First-principles data

r2SCAN meta-GGA run on amorphous InGaZnO4, Zn atom (bonded to 4 O; 3.91 Å from the defect) at interstitial H (charge -1; as a hydroxyl; nearest metals Ga at 2.4 Å, Ga at 2.5 Å, Zn at 2.8 Å, Ga at 2.9 Å and Ga at 3.1 Å) (remark: such values missed their lab check; a learned potential made the glass; metals trap two of the electrons, and in HSE06 such forms are almost never as stable as charge +1) finished: ⁶⁷Zn quadrupole coupling constant (C_Q) = 23.0 MHz, asymmetry η_Q of the quadrupole coupling tensor = 0.72